a free-standing (111) slab of polar orthorhombic (Pca21) Hf0.5Zr0.5O2 with 5 cation layers (polar axis c, Hf and Zr in alternate planes, at -1.5% biaxial strain, bare) was studied in r²SCAN+rVV10 (remark: not checked against measurements; includes the effect of the field from its faces' net charge), where its surface excess energy per unit area, averaged over both sides and referenced to the equally strained crystal equals 1.612 J/m² and its energy with respect to strain-free monoclinic bulk (P21/c) equals 501.1 meV per cation.
Within HSE06 on r²SCAN+rVV10 geometries, a free-standing (001) film of 6 cation layers cut from polar orthorhombic (Pca21) ZrO2 (polar axis c, with 1 × (O added as a peroxide) on each face per 27 Å² cell, faces named by its polarization as cut) (remark: not checked against measurements; the film left that phase as it relaxed, and what it became depends on the search) is found to have a slab energy in excess of the bulk crystal and free O2 at 0 K, divided by the total area of both surfaces of 1.493 J/m², an energy measured from the monoclinic (P21/c) bulk and a reservoir of free O2 at 0 K of 477.3 meV per cation and a vacuum level offset ΔE_vac (positive polar face minus negative polar face) of -0.13 eV.